Within DFT (r2SCAN), FeSi2 in Fm-3m, cubic (+0.5% (111) biaxial strain) is found to have a frequency of the lowest Γ-point optical mode (negative values denote imaginary frequencies) of 304.4 cm⁻¹.
Within hybrid DFT (HSE06), gamma′-Ni3Al (+1.6% (001) biaxial strain) is found to have a frequency of the lowest Γ-point optical mode (negative values denote imaginary frequencies) of 205.6 cm⁻¹.
Within DFT (r2SCAN), La2NiP2 in I4/mmm, tetragonal ((100) in-plane biaxial strain of +3%, no out-of-plane cell relaxation) is found to have a frequency of the lowest Γ-point optical mode (negative values denote imaginary frequencies) of 63.14 cm⁻¹.
SrMgTiPt2 in I-4m2, tetragonal was studied in MACE-MPA-0 (machine-learned potential), where its frequency of the lowest Γ-point optical mode (negative values denote imaginary frequencies) equals 85.24 cm⁻¹.
Within DFT (r2SCAN), ordered MgAuAl0.75Ga0.25 in P-43m, cubic is found to have a frequency of the lowest Γ-point optical mode (negative values denote imaginary frequencies) of 73.61 cm⁻¹.
Within DFT (PBEsol), ordered Hf0.5Ti1.5MoPt in I4mm, tetragonal is found to have a frequency of the lowest Γ-point optical mode (negative values denote imaginary frequencies) of 69.93 cm⁻¹.
Within DFT (r2SCAN), SrSn5 in P6/mmm, hexagonal is found to have a frequency of the lowest Γ-point optical mode (negative values denote imaginary frequencies) of 43.32 cm⁻¹.
Within DFT (r2SCAN), Cs3Rb2CuSb2 in R-3m (+3% shear strain between [0001] and [11-20]) is found to have a frequency of the lowest Γ-point optical mode (negative values denote imaginary frequencies) of 32.00 cm⁻¹, a mean high-frequency relative permittivity of 6.066 and a polarization-averaged long-wavelength refractive index of 2.463.